Calculated properties

* In2BPAs2 (Imm2), point defect P_i (q = 0), 30-atom cell: LDA DOS within ~0.4 eV of EF 0.127 states/eV per atom
* Pt2Si3 (P6_3/mmc), point defect Bi_Si (6-fold site), 16.7% Bi: HSE06 DOS within ~0.4 eV of EF 0.309 states/eV per atom
* Sn4GeSi7 (P1), Bi substituting for Sn (site 2 of 4), 1 in 12: PBEsol DOS within ~0.4 eV of EF 0.170 states/eV per atom
* MgSc3Au2 (P4/mmm): PBEsol DOS within ~0.4 eV of EF 0.945 states/eV per atom
* YOs2Si2 (I4/mmm): BEEF-vdW DOS within ~0.4 eV of EF 0.548 states/eV per atom
* Nb3Mo3CoAl (R3), Fe substituting for Co, 1 in 4: HSE06 DOS within ~0.4 eV of EF 0.609 states/eV per atom, degree of spin polarisation around EF 17.01 %, cell spin magnetic moment 11.34 Bohr magnetons, maximum site-projected spin moment 3.246 Bohr magnetons
* NbMo3S4Se4 (P-6m2), As substituting for Se (next to 3 Nb), 1 in 16: optB88-vdW DOS within ~0.4 eV of EF 0.242 states/eV per atom
* HfTi3Ni3Si5 (Pm), neutral Si vacancy (next to 2 Hf, 6 Si and 4 Ti), 24-atom cell: r2SCAN DOS within ~0.4 eV of EF 0.661 states/eV per atom
* Sr4Cu3Ga (Pmm2), point defect Va_Sr (q = 0) (next to 6 Cu, 1 Ga and 6 Sr), 32-atom cell: r2SCAN DOS within ~0.4 eV of EF 0.631 states/eV per atom
* BaFe2Se4 (I4/m): r2SCAN (remark: not the ground state; doubtful) DOS within ~0.4 eV of EF 0.841 states/eV per atom
* merenskyite (PdTe2): vdW-DF3-opt1 DOS within ~0.4 eV of EF 0.501 states/eV per atom
* Zr3TaSi2 (Fmm2), point defect Va_Ta (q = 0), 36-atom cell: r2SCAN DOS within ~0.4 eV of EF 0.520 states/eV per atom
* AlB2-type HfB2 (P6/mmm), point defect Al_Hf, 25% Al: OFR2 DOS within ~0.4 eV of EF 0.114 states/eV per atom
* CdRhF6 (R-3), neutral Rh interstitial, 32-atom cell: PBEsol DOS within ~0.4 eV of EF 0.590 states/eV per atom, degree of spin polarisation around EF -15.18 %, cell spin magnetic moment 0.952 Bohr magnetons, maximum site-projected spin moment 0.399 Bohr magnetons
* HfZr3Co4Ni4Zn4 (P-43m): PBEsol DOS within ~0.4 eV of EF 0.727 states/eV per atom, highest Γ-point phonon frequency of the simulation cell 238.7 cm⁻¹, mixing enthalpy with respect to F-43m ZrCoNiZn and F-43m HfCoNiZn 0.180 meV per atom
* Ag3Cd2BiO6 (C2/m): r2SCAN DOS within ~0.4 eV of EF 0.191 states/eV per atom
* YMn2Si (R3m), point defect Va_Mn (q = 0) (site 2 of 2), 32-atom cell: PBEsol DOS within ~0.4 eV of EF 0.846 states/eV per atom, degree of spin polarisation around EF -1.25 %, cell spin magnetic moment 4.492 Bohr magnetons, maximum site-projected spin moment 1.623 Bohr magnetons
* GdNiZn (P31m), point defect Al_Ni (9-fold site), 1 in 9: HSE06 DOS within ~0.4 eV of EF 0.526 states/eV per atom, degree of spin polarisation around EF 6.76 %, cell spin magnetic moment 66.64 Bohr magnetons, maximum site-projected spin moment 7.175 Bohr magnetons
* CrNi5C2N2 (Cm): PBEsol DOS within ~0.4 eV of EF 0.571 states/eV per atom
* Fe11Si5 (Pm-3m): LDA DOS within ~0.4 eV of EF 0.881 states/eV per atom, degree of spin polarisation around EF 27.10 %, maximum site-projected spin moment 2.446 Bohr magnetons
* Nb2CN (Cmc2_1), point defect As_N, 1 in 8: LDA DOS within ~0.4 eV of EF 0.546 states/eV per atom
* Ca3Au9Sn2 (C2/m), neutral He interstitial, 28-atom cell: r2SCAN DOS within ~0.4 eV of EF 0.329 states/eV per atom
* Ag8CuIn5 (P3m1), point defect Zn_Ag (site 6 of 8), 3.12% Zn: PBEsol DOS within ~0.4 eV of EF 0.322 states/eV per atom
* Ti2VAu (P4/mmm), point defect Ni_Au, 1 in 8: r2SCAN DOS within ~0.4 eV of EF 1.114 states/eV per atom
* NaHf2ZrO6 (Cm): GAM DOS within ~0.4 eV of EF 0.287 states/eV per atom
* L12 HfIr3: sX-LDA DOS within ~0.4 eV of EF 0.553 states/eV per atom
* Hf3SSe3Te2 (P3m1), point defect Cl_S, 1 in 4: HSE06+D3(BJ) DOS within ~0.4 eV of EF 0.200 states/eV per atom
* ZrNbAlC (P-6m2): r2SCAN DOS within ~0.4 eV of EF 0.354 states/eV per atom
* ZrTiSe3Te (P3m1), point defect Nb_Ti, 1 in 4: r2SCAN DOS within ~0.4 eV of EF 0.353 states/eV per atom
* Ti3RhZn2 (P4mm), Li substituting for Zn (next to 1 Rh, 9 Ti and 4 Zn), 1 in 8: HSE06 DOS within ~0.4 eV of EF 0.452 states/eV per atom
* 2H-NbSe2 (P63/mmc): r2SCAN+D3(BJ) (remark: doubtful: the cells may differ in a second way, such as a distortion that only some of them made, so their differences needn't come from the stated change) DOS within ~0.4 eV of EF 0.710 states/eV per atom
* Zr6C3N2 (C2/m): HSE06 DOS within ~0.4 eV of EF 0.254 states/eV per atom